DFT results

layered hexagonal (held flat) AlN with Be on 4.17% of the cation sites and Sn on 4.17% of the cation sites, stress-free, one quasi-random Al44Be2Sn2N48 cell; r2SCAN+rVV10; volume per cation: 19.64 Å3; unit-cell c/a ratio: 1.276
wurtzite ZnO with 4.17% Na and 4.17% B on the cation sublattice, fully relaxed, one Zn₄₄Na₂B₂O₄₈ SQS, lowest unconstrained polarization switching pathway found for 48 f.u.; r2SCAN+rVV10; transition-state cell volume normalized per cation site: 23.36 Å3; ratio of lattice constants c/a at the transition state: 1.601; calculated bandgap (at the transition state): 1.3 eV
vacancy-compensated In-doped Zn₀.₆₇Mg₀.₃₃O in the layered hexagonal phase, kept flat, with 8.33% In and 4.17% vacancies per cation site, unstressed, disorder represented by a single Zn₂₆Mg₁₆In₄O₄₈ quasirandom cell; r2SCAN+rVV10; volume per cation: 22.74 Å3; unit-cell c/a ratio: 1.252
zinc blende ZnO with Y on 4.17% of the cation sites and compensating vacancies on 2.08% of the cation sites, stress-free, one quasi-random Zn45Y2O48 cell; r2SCAN+rVV10; volume per cation: 23.50 Å3